Q: What does r2SCAN+rVV10 give for the band of the bend of SiH bonded to three Si (4 modes per cell) at the reacting site after the step N-H* + MoO2Cl2 → N-MoO2Cl* + HCl on Si(100)-(2×1) surface made up of H–Si–Si–NH2 dimers with all NH2 groups on one side of the row (A_cell = 1.2 nm²) (remark: not checked against measurements; this method's intensities are noisy on Si and Ge, and weak ones by twofold or more; the product may have lower forms)?
A: The IR intensity per cell from the dynamic dipole normal to the surface is 5.1 km/mol.